First-principles data

DFT-HSE06 gives InAlGa2As2Bi2 (space group Pm) (on the lattice of InAlGa2As2Sb2) (remark: doubtful: the step to a band edge, which was taken from another method's bands, may not hold here) a calculated E_g of 0.00 eV. DFT (LDA) predicts that thallium monoselenide (space group #194) (initially NiAs-type) has a calculated E_g of 0.00 eV. As measured, TlSe (tetragonal, I4/mcm) has a band gap of 0.73 eV (single crystal, indirect, optical absorption).